First-principles data

* Hf-Ag-Cu compound HfAgCu (I4mm, no. 107): DFT (PBEsol) near-Fermi-level density of states (DOS, window half-width ≈ 0.2 eV) 0.557 states/eV per atom, mean Fermi velocity ⟨vF⟩ 2.699 10⁵ m/s, G_Hill 30.72 GPa, Young's modulus (Voigt–Reuss–Hill average) 86.03 GPa, C11 152.8 GPa, C12 150.2 GPa
* calcium platinum iron silicide (CaPtFeSi2) (I-4m2, no. 119): optB88-vdW+SOC near-Fermi-level density of states (DOS, window half-width ≈ 0.2 eV) 0.414 states/eV per atom
* Nb2WCN2 (Amm2, no. 38), shear strain of +1.5% between the [010] and [001] directions: HSE12+SOC near-Fermi-level density of states (DOS, window half-width ≈ 0.2 eV) 0.049 states/eV per atom, strain energy 1.775 meV per atom, shearing stress (τ) 3.594 GPa
* RuGeSi (P-62m, no. 189): optB88-vdW near-Fermi-level density of states (DOS, window half-width ≈ 0.2 eV) 0.737 states/eV per atom